a wurtzite GaN(0001) thin-film capacitor with its top and bottom W(110) electrodes shorted together (8 cation planes thick, bcc W strained to fit the film, single domain, planes counted from the interface that the polarization points away from) was studied in r2SCAN+rVV10 (remark: not checked against measurements; an interface reacted), where its layer-averaged cation Bader charge (cation layer 1) equals 1.25 e, its layer-averaged cation Bader charge (cation layer 2) equals 1.62 e, its layer-averaged cation Bader charge (cation layer 3) equals 1.62 e, its layer-averaged cation Bader charge (cation layer 4) equals 1.62 e, its layer-averaged cation Bader charge (cation layer 5) equals 1.62 e and its layer-averaged cation Bader charge (cation layer 6) equals 1.62 e.

a P4mm BaTiO3(001) slab between two RuO2-terminated SrRuO3(001) electrodes held at the same potential (9 cation planes thick, ending in BaO, cubic perovskite SrRuO3 strained to fit the film, abrupt single-domain model, polarity named as it started, planes counted from the interface that the polarization points away from) was studied in r2SCAN+rVV10 (remark: not checked against measurements; the film lost most of its polarization as it relaxed), where its layer-averaged cation Bader charge (cation layer 1) equals 1.57 e, its layer-averaged cation Bader charge (cation layer 2) equals 2.30 e, its layer-averaged cation Bader charge (cation layer 3) equals 1.56 e, its layer-averaged cation Bader charge (cation layer 4) equals 2.31 e, its layer-averaged cation Bader charge (cation layer 5) equals 1.56 e and its layer-averaged cation Bader charge (cation layer 6) equals 2.31 e.

a shorted capacitor of wurtzite Al0.67Sc0.33N (0001) between Al(111) electrodes (8 cation planes thick, ordered alloy with zigzag chains of the rarer cation, fcc Al strained to fit the film, abrupt single-domain model, planes counted from the interface that the polarization points away from) was studied in r2SCAN+rVV10 (remark: not checked against measurements; an electrode reconstructed), where its layer-averaged cation Bader charge (cation layer 1) equals 2.22 e, its layer-averaged cation Bader charge (cation layer 2) equals 2.23 e, its layer-averaged cation Bader charge (cation layer 3) equals 2.22 e, its layer-averaged cation Bader charge (cation layer 4) equals 2.23 e, its layer-averaged cation Bader charge (cation layer 5) equals 2.23 e and its layer-averaged cation Bader charge (cation layer 6) equals 2.23 e.

the Pt(001)/P4mm-PbTiO3(001)/Pt(001) junction in short circuit (17 cation planes thick, ending in PbO, fcc Pt strained to fit the film, abrupt single-domain model, with Sr in place of all the outermost cations at its top interface, polarized toward the top interface, planes counted from the interface that the polarization points away from) was studied in r2SCAN+rVV10 (remark: not checked against measurements), where its layer-averaged cation Bader charge (cation layer 1) equals 1.40 e, its layer-averaged cation Bader charge (cation layer 2) equals 2.30 e, its layer-averaged cation Bader charge (cation layer 3) equals 1.44 e, its layer-averaged cation Bader charge (cation layer 4) equals 2.31 e, its layer-averaged cation Bader charge (cation layer 5) equals 1.44 e and its layer-averaged cation Bader charge (cation layer 6) equals 2.31 e.

Within r2SCAN+rVV10, a polar orthorhombic Hf0.5Zr0.5O2(111) thin film (space group Pca2_1) with silver (111) top and bottom electrodes shorted together (cation-ordered monodomain film of 6 cation layers, fcc Ag electrodes strained to the film lattice, sharp interfaces, P relative to cubic fluorite, layer index increasing along P) (remark: not checked against measurements; the electrode is strained by up to 6.6%; an electrode reconstructed) is found to have a layer-averaged cation Bader charge (cation layer 1) of 2.63 e, a layer-averaged cation Bader charge (cation layer 2) of 2.67 e, a layer-averaged cation Bader charge (cation layer 3) of 2.67 e, a layer-averaged cation Bader charge (cation layer 4) of 2.67 e, a layer-averaged cation Bader charge (cation layer 5) of 2.67 e and a layer-averaged cation Bader charge (cation layer 6) of 2.60 e.

Within r2SCAN+rVV10, a shorted capacitor of wurtzite Al0.67Sc0.33N (0001) between RuO2-ended SrRuO3(001) electrodes (8 cation planes thick, ordered alloy with zigzag chains of the rarer cation, cubic perovskite SrRuO3 strained to fit the film, single domain, planes counted from the interface that the polarization points away from) (remark: not checked against measurements; the electrode is strained by up to 6.2%; an electrode reconstructed; an interface reacted) is found to have a layer-averaged cation Bader charge (cation layer 1) of 2.25 e, a layer-averaged cation Bader charge (cation layer 2) of 2.23 e, a layer-averaged cation Bader charge (cation layer 3) of 2.23 e, a layer-averaged cation Bader charge (cation layer 4) of 2.23 e, a layer-averaged cation Bader charge (cation layer 5) of 2.23 e and a layer-averaged cation Bader charge (cation layer 6) of 2.22 e.

Within r2SCAN+rVV10, an orthorhombic (Pca2_1) Hf0.5Zr0.5O2(001) ferroelectric capacitor with Ti-terminated TiN(111) electrodes at zero bias (8 cation planes thick, ordered alloy, rock-salt TiN strained to fit the film, abrupt single-domain model, polarization counted from cubic fluorite, polarized from bottom to top, with one O vacancy in the outermost layer at the top interface, one per 79 Å², neutral cell, planes counted from the interface that the polarization points away from) (remark: not checked against measurements; the film became distorted at an interface) is found to have a layer-averaged cation Bader charge (cation layer 1) of 2.19 e, a layer-averaged cation Bader charge (cation layer 2) of 2.67 e, a layer-averaged cation Bader charge (cation layer 3) of 2.67 e, a layer-averaged cation Bader charge (cation layer 4) of 2.67 e, a layer-averaged cation Bader charge (cation layer 5) of 2.67 e and a layer-averaged cation Bader charge (cation layer 6) of 2.63 e.

Within r2SCAN+rVV10, the Ru/o-Hf0.5Zr0.5O2/Ru stack in short circuit ((111)-oriented Pca2_1 film, (0001)-oriented metal) (6 cation planes thick, ordered alloy, hcp Ru strained to fit the film, abrupt single-domain model, polarization counted from cubic fluorite, polarized from bottom to top, with one O vacancy just above cation plane 5 from the bottom (by its place in the cubic fluorite), on a site that is threefold in the bulk, one per 45 Å², neutral cell, planes counted from the interface that the polarization points away from) (remark: not checked against measurements) is found to have a layer-averaged cation Bader charge (cation layer 1) of 2.56 e, a layer-averaged cation Bader charge (cation layer 2) of 2.67 e, a layer-averaged cation Bader charge (cation layer 3) of 2.67 e, a layer-averaged cation Bader charge (cation layer 4) of 2.67 e, a layer-averaged cation Bader charge (cation layer 5) of 2.64 e and a layer-averaged cation Bader charge (cation layer 6) of 2.41 e.

a shorted capacitor of wurtzite Al0.75Sc0.25N (0001) between B-ended ZrB2(0001) electrodes (8 cation planes thick, ordered alloy with zigzag chains of the rarer cation, AlB2-type ZrB2 strained to fit the film, abrupt single-domain model, planes counted from the interface that the polarization points away from) was studied in r2SCAN+rVV10 (remark: not checked against measurements), where its layer-averaged cation Bader charge (cation layer 1) equals 2.26 e, its layer-averaged cation Bader charge (cation layer 2) equals 2.27 e, its layer-averaged cation Bader charge (cation layer 3) equals 2.26 e, its layer-averaged cation Bader charge (cation layer 4) equals 2.26 e, its layer-averaged cation Bader charge (cation layer 5) equals 2.26 e and its layer-averaged cation Bader charge (cation layer 6) equals 2.26 e.

Within r2SCAN+rVV10, a wurtzite Al0.67Sc0.33N(0001) thin-film capacitor with its top and bottom Pt(111) electrodes shorted together (8 cation planes thick, ordered alloy with zigzag chains of the rarer cation, fcc Pt strained to fit the film, abrupt single-domain model, with Mg in place of all the outermost cations at its top interface, polarized away from the top interface, planes counted from the interface that the polarization points away from) (remark: not checked against measurements) is found to have a layer-averaged cation Bader charge (cation layer 1) of 1.67 e, a layer-averaged cation Bader charge (cation layer 2) of 2.24 e, a layer-averaged cation Bader charge (cation layer 3) of 2.24 e, a layer-averaged cation Bader charge (cation layer 4) of 2.24 e, a layer-averaged cation Bader charge (cation layer 5) of 2.24 e and a layer-averaged cation Bader charge (cation layer 6) of 2.24 e.